First-principles data

ScGa2N3 (scandium gallium nitride) in #36 was studied in PBEsol, where its V/N equals 12.2 Å³/atom.

Within r2SCAN, a substitutional Sn impurity at the Ga site (SnGa) in InGaN2 (indium gallium nitride) in #160 (1 out of 7) is found to have a substitutional energy of 1.65 eV.